Calculated properties

Compound & System & Method & Remark & ΔE relative to the polar Pca2_1 phase [meV per formula unit] \\
\hline
monoclinic (P21/c) ZrO2 with Sr on 6.25% of the cation sites and Nb on 12.5% of the cation sites & stress-free, one quasi-random Zr26Nb4Sr2O64 cell & r²SCAN & not checked against measurements & -55.9 \\